First-principles data

## wurtz-stannite Li2CdSiS4
r²SCAN results
ΔEf: -1.14 eV per atom

## Sr2GaGeN [P21/m, #11], conduction electrons
HSE06 with spin–orbit coupling results
maximum S²σ/τ at 300 K: 11 ×10¹⁰ W/(m K² s)
maximum S²σ/τ at 600 K: 26 ×10¹⁰ W/(m K² s)
maximum S²σ/τ at 900 K: 40 ×10¹⁰ W/(m K² s)